Computed values

a Σ13(134) grain boundary in Ir with Cl for its roomy atom and Si for its tight atom / PET-MAD (a learned potential) / GB segregation energy E_seg per defect: -1.25 eV / GB energy: 0.629 J/m^2 / excess volume V_ex: 1.14 Å
sample 1 of the junction between amorphous Ti0.50Si0.50 and the underlying Si with one B atom in an interstice of the film (site 3, coordination shell of 1 Ti and 3 Si) / HSE06 + spin-orbit coupling / segregation energy relative to the bulk: -0.963 eV / change in electron Schottky barrier height: -0.0328 eV
Si-doped Cu Σ11(113) grain boundary with one loose-site substitution per 2-fold cell / PET-MAD (a learned potential) / GB segregation energy E_seg per defect: -0.0137 eV / GB energy: 0.337 J/m^2 / excess volume V_ex: 0.704 Å
Cu Σ5(210) GB with S inserted into cavity 1 / r2SCAN (on a learned potential's structure) / specific GB resistivity γ: 0.8525 fΩ m²